Computed values

harmonic transition-state theory on rev-vdW-DF2 gives the reaction CH₃C(O)CHC(CH₂)O* + O* → CH₂C(O)CHC(CH₂)O* + OH* on the Rh(111) surface (remark: this method missed its lab check on barriers; the barrier may be too low, as DFT didn't follow the whole path) a log10 of the forward rate constant in s⁻¹ (200 °C, per site at unit coverages) of 3.8, a log10 of the forward rate constant in s⁻¹ (300 °C, per site at unit coverages) of 5.2, a log10 of the forward rate constant in s⁻¹ (400 °C, per site at unit coverages) of 6.1 and a log10 of the backward rate constant in s⁻¹ (300 °C, per site at unit coverages) of 4.8.
DFT-PBEsol gives the (21-34) twin in hcp Re (remark: the same calculation in r2SCAN missed its lab check) a grain boundary energy of 1.799 J/m².
ωB97X-D3(BJ) predicts that gaseous MnS⁺ (quintet, cation of: manganese monosulfide) has a Hirshfeld charge on the Mn atom of 0.95 e, a Hirshfeld charge on the S atom of 0.04 e, a Hirshfeld spin population on the Mn atom of 4.68 and a Hirshfeld spin population on the S atom of -0.68.
CCSD(T)//ωB97X-D3(BJ) gives the gas-phase dissociative ionization e⁻ + Te(OH)(OiPr) → Te(OiPr)⁺ + OH + 2 e⁻ (remark: not checked against measurements) a thermochemical threshold energy at 0 K of 10.96 eV.
DFT-r2SCAN predicts that Cl on F's site next to a vacancy of F in CaF2 (space group Fm-3m) (in the lowest form on its migration path) (remark: not checked against measurements) has a relaxation volume (charge +1, Fermi level at the valence band top) of 15.7 Å³ and a relaxation volume (charge +1, Fermi level at the conduction band bottom) of 26.4 Å³.
r2SCAN+rVV10 with HSE06 band edges gives Cr_Zn in zinc telluride (in the growth that favours it most, with chemical potentials relative to the elements of 0 eV for Cr and -0.26 eV for Zn) (remark: not checked against measurements) a formation energy with Fermi level at valence band top (charge +1) of 0.53 eV, a formation energy with Fermi level at valence band top (charge 0) of 0.94 eV, a formation energy with Fermi level at valence band top (charge -1) of 2.20 eV and a formation energy with Fermi level in mid gap of 0.94 eV.
optB88-vdW//PBE0-D3(BJ) predicts that the gas-phase reaction SiH3OCH(CH2N(CH3)2)(CH3) → Hdmap + SiH2 (Hdmap: 1-dimethylamino-2-propanol) (remark: the same calculation in ωB97M-V missed its lab check on main-group barriers; the saddle lies below the separated products) has an activation enthalpy at 298 K (one step) of 236.5 kJ/mol.
r2SCAN+rVV10//rev-vdW-DF2 gives cubic cobalt monosilicide(110) (space group P2₁3) (outer planes as cut: Si/Si/CoSi/Co at depths of 0.0/0.4/1.0/1.6 Å) (remark: not checked against measurements) a surface energy (at mid-range chemical potentials) of 2.65 J/m².
LAK on r2SCAN geometries predicts that an O atom (bonded to 4 Zn at 1.92 to 2.03 Å) in amorphous In-Ga-Zn oxide (In:Ga:Zn = 1:1:4) (defect-free, quenched sample 4) (remark: such values missed their lab check; a learned potential made the glass) has a quadrupole coupling C_Q of ¹⁷O of 1.53 MHz.
r2SCAN+rVV10 gives zb-AlN:Zn,Si with Zn on 8.33% and Si on 8.33% of cation sites (stress-free, one quasi-random Al40Zn4Si4N48 cell) (remark: not checked against measurements) a lattice constant a of 4.363 Å.
r2SCAN+rVV10 predicts that Zr-substituted perovskite SrTiO₃ (1 Zr on Ti sites per 4 formula units) ((001) film clamped to the lattice of LaNiO3, space group P4) (remark: not checked against measurements; for one orientation of the dopants) has a mean bond length of Sr of 2.674 Å, a shortest bond of Sr of 2.515 Å, an effective coordination number of Sr of 10.0, a largest displacement of Sr from its ideal site of 0.14 Å, a mean bond length of Zr of 2.054 Å and a shortest bond of Zr of 2.030 Å.
transition-state theory with Eckart tunneling on PBE0-D3(BJ)//ωB97X-D3(BJ) gives the gas-phase ligand exchange NbH3Cp2 + Al(CH3)3 → NbH2(CH3)Cp2 + AlH(CH3)2 (remark: not checked against measurements) a log10 of the rate constant in cm³ molecule⁻¹ s⁻¹ (100 °C, high-pressure limit) of -30.6, a log10 of the rate constant in cm³ molecule⁻¹ s⁻¹ (200 °C, high-pressure limit) of -27.4, a log10 of the rate constant in cm³ molecule⁻¹ s⁻¹ (300 °C, high-pressure limit) of -25.3 and a log10 of the rate constant in cm³ molecule⁻¹ s⁻¹ (400 °C, high-pressure limit) of -23.8.
DFT-HSE06 gives S on O's site in monoclinic ZrO2 (space group P21/c) (on the O site with 3 Zr neighbours at a mean 2.09 Å, net spin 0 μB at charge +6 and 1 μB at charge +5, in a metastable form at charge +5) (remark: it has rearranged away from the named sites; one charge is never the lowest (negative U); an unsure charge correction) a mass-weighted displacement ΔQ between the charge states (+6/+5) of 1.79 amu^½ Å and a largest displacement of an atom between the charge states (+6/+5) of 0.13 Å.
rev-vdW-DF2 predicts that a single chlorine atom substituted into the iridium lattice 4.4 Å beneath the (111) face has a height of Cl above the clean surface's top atoms of -4.53 Å, a displacement of Cl from the lattice site of 0.56 Å, a distance from Cl to the nearest Ir of 2.37 Å, a Bader charge of Cl of -0.26 e and a largest displacement of a host atom of 0.10 Å.
PBEsol on HSE06 geometries gives the model's 2 O atoms bonded to five La in the amorphous La2O3 in a stack of a-La₂O₃ on a-SiO₂ (remark: atoms' shifts narrowly missed their lab check; one small model of the interface) a mean initial-state O 1s binding-energy shift (relative to the mean line inside the amorphous La2O3) of -0.02 eV, a lowest initial-state O 1s binding-energy shift (relative to the mean line inside the amorphous La2O3) of -0.22 eV and a highest initial-state O 1s binding-energy shift (relative to the mean line inside the amorphous La2O3) of 0.18 eV.
PBE0-D3(BJ)//ωB97X-D3(BJ) predicts that ZnCl(NSi₂H₆) → Zn(NSi₂H₆) + Cl (gas phase) (remark: not checked against measurements) has a bond dissociation energy at 0 K of 4.46 eV.
HISS predicts that V_O-Hᵢ in zinc oxide (net spin 1 μB at charge +2 and 0 μB at charge +1, in a metastable form at charge +1) (remark: one charge is never the lowest (negative U); the pair isn't bound at some charges; this method missed its lab check) has a transition level above valence band (+2/+1) of 1.49 eV and a transition level below conduction band (+2/+1) of 1.98 eV.
DFT-r2SCAN gives an O atom (bonded to 1 In and 3 Zn; 3.36 Å from the defect) at interstitial H (charge +1; as a hydroxyl; nearest metals Zn at 2.3 Å, Zn at 2.4 Å, Zn at 2.8 Å, In at 2.9 Å and Zn at 2.9 Å) in amorphous oxide with a metal composition of In:Ga:Zn = 4:2:3 (remark: not checked against measurements; a learned potential made the glass; without the cell's charged background, about 0.2 eV higher per unit of positive charge; with the core hole its sign may differ) an initial-state O 1s binding-energy shift (relative to its element's mean in the defect-free film) of 0.17 eV and an initial-state O 1s binding-energy shift (relative to the same atom without the defect) of 0.01 eV.
PBEsol on HSE06 geometries predicts that V_N in aluminum nitride (charge 0, spin 1/2, about Cs symmetry) has a net spin on all the Al atoms of 0.71 electrons and a net spin on all the N atoms of 0.29 electrons.
ωB97M-V/SMD//B3LYP-D4 predicts that aqueous-phase scission of the germanium–silicon bond in GeHF₂-SiH₃ (a molecular model for SiGe) by the F⁻ ion (3 further explicit waters, etchant at 1 mol/L, associative path) (remark: this method missed its lab check; the change with temperature is unreliable; B3LYP-D4 and ωB97M-V disagree, so the saddle may be misplaced; ωB97M-V's barriers for Ge and SiGe are far above those from measured etch rates) has a Gibbs energy barrier at 80 °C (largest rise from the reactants or any minimum reached first) of 156.5 kJ/mol and a log10 of the Eyring rate per bond in s⁻¹ (80 °C, 1 mol/L of etchant) of -10.3.
DFT-HSE06 gives an O vacancy (charge +1; the missing O was bonded to 2 In and 1 Zn; nearest metals Zn at 2.0 Å, In at 2.0 Å, In at 2.0 Å, In at 3.6 Å and Zn at 3.6 Å) in amorphous In-Zn-O with In:Zn = 2:1 (remark: not checked against measurements; a learned potential made the glass; the structure isn't a minimum in HSE06; it may ionize in a larger cell) an energy relative to the mean of the two neighbouring charge states (positive if this form is never stable) of 0.79 eV.
DD-r2SCAN gives Ti_Hf in monoclinic hafnium oxide (space group P2₁/c) (in its lowest form at each charge) (remark: not checked against measurements) a transition level above valence band (+1/0) of 0.81 eV, a pressure coefficient of the transition level's height above the valence band (+1/0) of 4 meV/GPa and a pressure coefficient of the transition level's depth below the conduction band (+1/0) of 4 meV/GPa.
optB88-vdW//rev-vdW-DF2 predicts that the reaction Ru(Me-amd)(CO)* → Ru(CO)* + Me-amd* on Ru/Si-terminated CsCl-type RuSi(110) (Me-amd: N,N'-dimethylacetamidinate) (remark: this method puts whole depositions too far uphill) has a reaction energy (each species adsorbed separately) of 0.67 eV.
PBEsol ΔSCF on r2SCAN+rVV10 geometries gives a Cl atom (bonded to 2 Ga of the surface) of the adsorbed product of the step HfCl4 → HfCl3* + Cl* on bare (010) face of beta-Ga₂O₃ (coverage 0.73 per nm²) (remark: its lab check passed, but had no case like this; the surface is metastable, as it has a lower form; the product may have lower forms) a core-level Cl 2p3/2 binding energy (from the vacuum level of the adsorbate-free surface, calibrated to one measured line) of 205.36 eV.